RPBE on rescaled r2SCAN geometries run on molybdenum [Im-3m], unsupported 2.9-nm-thick nanosheet with (110) faces, made, 13 atomic layers, 300 K, current along [001] (remark: not checked against measurements) finished: width-normalised Sharvin conductance GSh/W = 48.0 G₀/nm, G_ballistic/A = 1.27 ×10¹⁵ S/m², ballistic conductance per unit area normalised by its bulk value = 1.02, conductivity relative to bulk at the same constant relaxation time = 0.914
r2SCAN on rescaled PBEsol geometries run on cobalt monoaluminide [Pm-3m], unsupported 1-nm-thick nanosheet with (110) faces, made, 5 atomic layers, 300 K, current along [001] (remark: not checked against measurements) finished: Sharvin conductance per width GSh/W at a Fermi-level offset of -0.2 eV = 10.5 G₀/nm, Sharvin conductance per width GSh/W at a Fermi-level offset of -0.1 eV = 11.1 G₀/nm, Sharvin conductance per width GSh/W at a Fermi-level offset of +0.1 eV = 9.11 G₀/nm, Sharvin conductance per width GSh/W at a Fermi-level offset of +0.2 eV = 8.75 G₀/nm
RPBE on rescaled r2SCAN geometries run on elemental ruthenium [P63/mmc], unsupported 1.49-nm-thick nanosheet with (0001) faces, made, 7 atomic layers, 300 K, current along [11-20] (remark: not checked against measurements) finished: width-normalised Sharvin conductance GSh/W = 30.3 G₀/nm, G_ballistic/A = 1.56 ×10¹⁵ S/m², ballistic conductance per unit area normalised by its bulk value = 1.08, conductivity relative to bulk at the same constant relaxation time = 0.908
RPBE on rescaled r2SCAN geometries run on moly disilicide [I4/mmm], unsupported 1.78-nm-thick nanosheet with (101) faces, made, 18 atomic layers, both faces Si-terminated and cut 0.99 Å above the next Mo layer, 300 K, current along [1-1-1] (remark: not checked against measurements) finished: Sharvin conductance per width GSh/W at a Fermi-level offset of -0.2 eV = 7.86 G₀/nm, Sharvin conductance per width GSh/W at a Fermi-level offset of -0.1 eV = 7.17 G₀/nm, Sharvin conductance per width GSh/W at a Fermi-level offset of +0.1 eV = 6.52 G₀/nm, Sharvin conductance per width GSh/W at a Fermi-level offset of +0.2 eV = 5.38 G₀/nm
RPBE on rescaled r2SCAN geometries run on Rh [Fm-3m], free-standing 1.1 nm thick (111) film, 5 atomic layers, with 8 F atoms/nm² adsorbed in an ordered layer on the top face, 300 K, current along [1-21] (remark: not checked against measurements) finished: width-normalised Sharvin conductance GSh/W = 20.9 G₀/nm, G_ballistic/A = 1.45 ×10¹⁵ S/m², ballistic conductance per unit area normalised by its bulk value = 0.644, conductivity relative to bulk at the same constant relaxation time = 0.484